MnS [P63/mmc]
functional: HSEsol
net magnetic moment μ: 0.00 μB per atom

cubic strontium nickel tungstate
functional: DFT (PBE)
net magnetic moment μ: 0.20 μB per atom

ErGa2 [P6/mmm, hexagonal]
functional: DFT-LDA
net magnetic moment μ: 0.79 μB per atom

double perovskite barium manganese tungstate
functional: r2SCAN meta-GGA
net magnetic moment μ: 0.00 μB per atom